First-principles data

Q: What does HSE06 give for a Ti_{i} center in 4H-silicon carbide (4H polytype, charge +2, spin 1, about C3v symmetry, nucleus: C with 4 Si at 1.78 to 1.90 Å, 3.99 Å from the atom with the most spin, mean of 3 alike)?
A: The A(¹³C) principal value (smallest in magnitude) is 4.23 MHz, the principal ¹³C hyperfine coupling constant of intermediate magnitude is 4.27 MHz, the ¹³C hyperfine tensor eigenvalue with the largest absolute value is 6.35 MHz and the core-polarization contribution to the ¹³C isotropic hyperfine coupling constant is -0.35 MHz.